First-principles data

Crystal, Symmetry, System, Functional, Remark, Result, experiment
Ti2CS MAX phase, -, "(11-20) slab, t_film = 7.9 Å", PBEsol, -, surface energy 2.5 J/m2, -
Pt2Pd2Se4TeS3, -, two-dimensional structure, PBE, doubtful, electron affinity 4.1 eV, -
TaNbN2, P-6m2, "(11-20) surface, 8.9 Å film", PET-OMat-S (machine-learned potential), -, surface energy 2.2 J/m2, -
Mn3Pd2Au, Cmmm, -, MACE-MPA-0 (machine-learned potential), doubtful: it relaxed to a cell whose proportions differ from the given one's by over 8%; without LO-TO splitting, highest zone-center phonon frequency 209 cm-1, -
InAlN2, R3m, "neutral In interstitial, 28-atom cell", PBE, -, largest shift of a host atom 1.560 Å, -
ScAlNb2O8, C222, -, PBEsol, doubtful, mean electron effective mass 0.48 m_e, -
2H delafossite copper gallium oxide, -, "F_O, dopant: F, 25%", PBEsol, doubtful, net spin moment of the cell 0.140 μB; largest spin moment on one atom 0.054 μB, -
InGaO3, R32, -, HSE06@PBE, -, calculated band gap 3.2 eV, "InGaO3 (β-Ga2O3 type, C2/m): band gap = 3.3 eV (approximate)"
B2Te5, I4/m, -, PBE, -, calculated band gap 0.8 eV, -
Sr2AgAuBi2, P-6m2, "(11-20) slab, t_film = 7.4 Å", PBE+D3(BJ), doubtful: it includes the strain energy of another functional's geometry, surface energy 0.9 J/m2, -
calcium metavanadate, C2/m, "(110) slab, t_film = 3.5 Å", PBE, -, surface energy 0.3 J/m2, -
MnFeSe2, P-3m1, "(11-20) surface, 7.6 Å film", PBE, -, work function 4.9 eV, -
Sn2CGe, Pmn21, "(100) slab, t_film = 7.8 Å", PBEsol, -, electron affinity 4.2 eV, -
CdZnSe2, R3m, -, PBE+D3(BJ), doubtful: it includes the strain energy of another functional's geometry, formation energy -0.6 eV/atom, -
LaRu3B2, P6/mmm, "C substituting for B, 1 in 12", PET-OMAD-S (machine-learned potential), -, substitution energy 0.9 eV, -
MgScGaO4, Imma, "neutral Mg vacancy, 28-atom cell, from the pure elements", SevenNet-l3i5 (machine-learned potential), -, formation energy 8.1 eV, -